| Formula | Space group | Method | Calculated direct band gap [eV] |
|---|---|---|---|
| Mg3Mn2Mo7N14OZn3 | P3m1, no. 156 | HSE06 | 1.64 |
| F12H2Na2O2P2 | P-1, no. 2 | HSE06 | 6.97 |